Computed values

- La3Fe2B2N3 in I4/mmm: PBEsol+SOC theoretical bandgap energy 0.00 eV